Calculated properties

At the DFT-r2SCAN level, the lanthanum magnesium rhodium boride La₂MgRh₅B₂ (P4/mbm, No. 127) shows a formation energy of -0.66 eV/atom.

According to DFT-r2SCAN, the strontium silver tungsten oxide Sr₂AgWO₆ (C2/m, No. 12) has an electron density of states mass of 6.0 m_e, an effective density of conduction states at 300 K of 3.7e+20 per cm³, a distance to the next conduction band of its spin of 2.24 eV, a hole mass of 2.0 m_e, a hole density of states mass of 4.3 m_e and an effective density of valence states at 300 K of 2.3e+20 per cm³.

At the DFT-r2SCAN level, LaAuGa₂Al intermetallic (Imm2, No. 44) shows a mean Bader basin volume (La) of 22.7 Å³, a mean Bader basin volume (Au) of 29.6 Å³, a mean Bader basin volume (Ga) of 19.5 Å³ and a mean Bader basin volume (Al) of 11.4 Å³.

According to DFT-r2SCAN, Ce₂RhIn₈ intermetallic (P4/mmm, No. 123) has a resistivity times mean free path along worst axis of 37.3 ×10⁻¹⁶ Ω m².

According to DFT-r2SCAN, the barium magnesium hydride BaMg₂H₆ (P4/mmm, No. 123) has a hole mass (in the ab plane) of 0.51 m_e and a hole mass (along c) of 5.4 m_e.

According to r²SCAN+U, the magnesium iron tin oxide MgFe₂SnO₆ (R3, No. 146) has a sizes of spin moments (with spin-orbit coupling, Fe) of 3.92 μB.

According to DFT-r2SCAN, the 121Sb Mössbauer effect in Na₂SbB₃O₈ (P2₁/c, No. 14) has an isomer shift against InSb (Sb) of 8.51 mm/s, a quadrupole coupling (Sb) of 4.55 mm/s, a field gradient Vzz (Sb) of -10.4 ×10²¹ V/m² and a field gradient's asymmetry (Sb) of 0.31.

At the DFT-r2SCAN level, the bismuth zinc iridium oxide BiZn₂IrO₈ (Cmmm, No. 65) shows a states at Fermi level with spin-orbit coupling of 0.12 per eV per atom.

According to r²SCAN+SOC, the sodium radium iridium hydride NaRaIrH₆ (F4̄3m, No. 216) has a valence split off energy of 0.45 eV, a valence spin splitting of 44 meV, a conduction spin splitting of 4 meV and a conduction spin splitting coefficient α of 0.13 eV Å.

At the DFT-r2SCAN level, the calcium iridium arsenide Ca₄Ir₈As₇ (P2₁/m, No. 11) shows a plasma frequency of 2.11 eV, a rms Fermi velocity of 2.66 ×10⁵ m/s, a resistivity times mean free path of 32.5 ×10⁻¹⁶ Ω m², a lowest plasma frequency of 1.24 eV, a highest plasma frequency of 2.89 eV and a resistivity times mean free path along best axis of 19.2 ×10⁻¹⁶ Ω m².

At the r²SCAN+rVV10 level, LiRuBr6 (C2/m) shows a mean Bader charge (Li) of 0.90 e, a mean Bader charge (Ru) of 1.19 e and a mean Bader charge (Br) of -0.35 e.

At the r²SCAN+rVV10 shifted to the HSE06 gap level, cubic CsSnI₃ shows a direct absorption at 589 nm of 27 per μm and an efficiency of an ideal solar cell 0.5 μm thick by direct absorption of 13.8 %.

At the DFT-r2SCAN level, Ti2ON2 (P1) shows an electron mass (at 6° from the normal to the ac plane) of 0.83 m_e, an electron mass (at 2° from c) of 0.93 m_e and an electron mass (at 19° from a) of 0.99 m_e.

At the DFT-r2SCAN level, YAlSn intermetallic (Cmcm, No. 63) shows a nearest neighbours (Al–Sn) of 2.90 Å and a nearest neighbours (Y–Sn) of 3.10 Å.

According to DFT-r2SCAN, Zr₃NiRh₂Ga₃ intermetallic (P6̄2m, No. 189) has a nearest neighbours (Ni–Ga) of 2.48 Å, a nearest neighbours (Rh–Ga) of 2.69 Å and a nearest neighbours (Zr–Rh) of 2.76 Å.

According to r²SCAN+rVV10, ordered Hg₀.₂₅Cd₀.₇₅Te (P4̄3m, No. 215) has an electrons per atom (filled shells, Te 5p) of 5.0 and a band centre from the valence band top (filled shells, Te 5p) of -2.09 eV.

At the r²SCAN+rVV10 level, C₂H₁₂Cl₆N₆Sn (C2/c, No. 15) shows a distance to the next valence band of 0.00 eV.

At the DFT-r2SCAN level, the calcium palladium germanide Ca₃Pd₂Ge₇ (Cmmm, No. 65) shows a wavelength (dip in reflectance) of 400 nm and a reflectance (dip in reflectance) of 49 %.

According to r²SCAN+SOC, CaAg2SiTe4 (I-42m) has a valence spin splitting of 18 meV, a valence spin splitting coefficient α of 0.44 eV Å and a conduction spin splitting of 0.00 meV.

At the DFT-HSE06 level, NaGeAsO₅ (C2/c, No. 15) shows a calculated least direct gap of 3.85 eV and a calculated band gap with spin-orbit coupling of 3.85 eV.

At the DFT-r2SCAN level, La2YIn (P4/mmm) shows an interband ε2 (3 eV) of 9.8 and an interband ε2 (5 eV) of 6.5.

At the DFT-r2SCAN level, the titanium antimonide Ti₃Sb (Cmcm, No. 63) shows a formation energy of -0.42 eV/atom.

At the DFT-r2SCAN level, MgZn2MoN4 (I-42m) shows a formation energy of -0.56 eV/atom.

According to DFT-HSE06, Tl4HfS4 (P-1) has a calculated band gap of 2.06 eV.